ordered Zr₀.₅Hf₀.₂₅Ti₀.₂₅O₂ (space group P1) (+1% (100) biaxial strain) was studied in DFT (LDA), where its relative change in the (100) interplanar spacing equals -0.699 %.
Within DFT-PBE, CoCuSi2 (space group Pmn21) (-2.25% biaxial strain in the (100) plane) (remark: doubtful) is found to have a relative change in the (100) interplanar spacing of 2.804 %.
Pb₃ZrTi₂O₉ (space group Pmm2) (+2% (100) biaxial strain) was studied in DFT-r2SCAN, where its relative change in the (100) interplanar spacing equals -1.489 %.